## trigonal SrCa₂O₃ in P3̄m1, no. 164
an optimally tuned hybrid (PBE-based) results
tuned share of exact exchange at short range: 27.3 %
spread of the Wannier function that it's tuned on: 1.27 Å²